Computed values

We ran GLLB-SC on ZrSnS2Se2 (P3m1) (+2.4% biaxial strain in the (0001) plane) and found that its effective mass of electrons is 0.50 m_e. When Pb3Be3S2Se4 (Cm) (-1.5% uniaxial strain along [010]) is calculated with PBEsol+D3(BJ) (remark: doubtful), the effective mass of electrons is 0.59 m_e. When Li2Tl2SiS6 (Cc) is calculated with HSE06, the effective mass of electrons is 0.37 m_e. When alpha-quartz GeO2 (P3121) (-0.75% uniaxial strain along [1-100]) is calculated with PBEsol, the effective mass of electrons is 0.40 m_e. We ran r2SCAN on Cs4ZnCdSb2H2 (Pm) (-0.5% uniaxial strain along [001]) and found that its effective mass of electrons is 0.40 m_e. When C6H6N2O2Te (P-1) (at 1 GPa) is calculated with r2SCAN+D3(BJ), the effective mass of electrons is 2.03 m_e. We ran HSE06 on alpha-PbO (P4/nmm) (-2% uniaxial strain along [100]) and found that its effective mass of electrons is 0.32 m_e. We ran SCAN on rhombohedral LaAlO3 and found that its effective mass of electrons is 0.72 m_e. We ran r2SCAN+rVV10 on CFN (P4/nmm) and found that its effective mass of electrons is 0.69 m_e. We ran LDA (VWN) on GeSb4STe6 (P-3m1) (remark: doubtful: the gap is so narrow that the bands may be inverted) and found that its effective mass of electrons is 0.14 m_e. When C6Cl2N2S4 (P21/c) (at 6 GPa) is calculated with rVV10, the effective mass of electrons is 0.81 m_e. When SrCuSeF (P4/nmm) (+1.5% biaxial strain in the (001) plane) is calculated with PBEsol, the effective mass of electrons is 0.24 m_e. We ran PBEsol on Si2C3 (C2/m) (-1% uniaxial strain along [100]) and found that its effective mass of electrons is 0.59 m_e. We ran PBEsol on LaYAl2O6 (R32) and found that its effective mass of electrons is 1.26 m_e. When In3Al5PAs7 (Pm) is calculated with SCAN+rVV10, the effective mass of electrons is 0.11 m_e. When C2H4N2Se2 (P21/c) is calculated with LDA, the effective mass of electrons is 1.04 m_e. We ran rMGGAC on Cu2ZnSiSe2Te2 (C2) (remark: doubtful: the run may have ended in a false, metastable or unconverged electronic or spin state) and found that its effective mass of electrons is 0.29 m_e. When CdSb2S4 (R-3m) is calculated with rSCAN, the effective mass of electrons is 0.25 m_e. When C10H4Cl2N4S4 (P21/c) is calculated with HISS, the effective mass of electrons is 1.28 m_e. When CdHg2ZnS4 (P1) is calculated with r2SCAN, the effective mass of electrons is 0.09 m_e. When GeTiO3 (P4mm) (at 12 GPa) is calculated with HSEsol, the effective mass of electrons is 0.35 m_e. We ran SOGGA on Al4C2SSe (I-4) and found that its effective mass of electrons is 0.30 m_e. When LiGaSnSe4 (I-4) is calculated with HSE06, the effective mass of electrons is 0.26 m_e. We ran PBEsol on GaAl3B2N6 (P3m1) (at 10 GPa) (remark: doubtful) and found that its effective mass of electrons is 0.60 m_e.